Computed values

RPBE//rev-vdW-DF2 run on N2O adsorbed on Ir(111) precovered with 2.5 Me-amd per nm², 1.61 nm² cell, Me-amd: N,N'-dimethylacetamidinate (remark: the same calculation in rev-vdW-DF2 missed its lab check on clean surfaces) finished: energy of adsorption (negative = exothermic) = -0.05 eV
optB88-vdW//rev-vdW-DF2 run on CH3CH(CH3)OH(ads) on PF3-precovered Ru(0001) with a PF3 areal density of 2.9 × 10^14 cm⁻², supercell area of 1.02 nm² (remark: the same calculation in rev-vdW-DF2 missed its lab check on clean surfaces) finished: energy of adsorption (negative = exothermic) = -1.22 eV, change in adsorption energy relative to the clean surface (positive = weaker binding) = -0.26 eV
rev-vdW-DF2 run on MoOCl3 adsorbed on Mo(110) precovered with 10.7 H per nm², 1.12 nm² cell (remark: this method missed its lab check on clean surfaces; it may split as it lands) finished: energy of adsorption (negative = exothermic) = -4.35 eV
RPBE//rev-vdW-DF2 run on O2/Rh(211) (methylcyclopentadienyl precoverage 1.7 nm⁻²), supercell area of 1.78 nm² (remark: the same calculation in rev-vdW-DF2 missed its lab check on clean surfaces; the layer rearranges into a lower form than its reference; it may split as it lands) finished: energy of adsorption (negative = exothermic) = -1.73 eV